[r2SCAN+rVV10] trigonal GaY₂SiI₂ (space group P3m1, #156): N(E_F) including spin-orbit coupling = 0.19 per eV per atom
[r²SCAN] Ti4TaRu (space group C2/m): N(E_F) including spin-orbit coupling = 1.10 per eV per atom, cohesive energy including spin-orbit coupling = 5.63 eV atom⁻¹
[r²SCAN] Ca8Pd2Au3 (space group Cmmm): N(E_F) including spin-orbit coupling = 0.45 per eV per atom
[r²SCAN] tetragonal Cu₄BaSbAs₂ (space group P4/mmm, #123): N(E_F) including spin-orbit coupling = 0.35 per eV per atom
[r²SCAN] Zr10Sn3Sb3 (space group P-62m): N(E_F) including spin-orbit coupling = 0.62 per eV per atom
[r²SCAN] Hf3Ni12Zn (space group P4/mmm): N(E_F) including spin-orbit coupling = 0.27 per eV per atom, cohesive energy including spin-orbit coupling = 5.04 eV atom⁻¹
[r²SCAN] tetragonal Sn₄AlZn₃Sr₂ (space group P4̄m2, #115): N(E_F) including spin-orbit coupling = 0.19 per eV per atom
[r²SCAN] orthorhombic SnRhCa₃ (space group Fmmm, #69): N(E_F) including spin-orbit coupling = 0.34 per eV per atom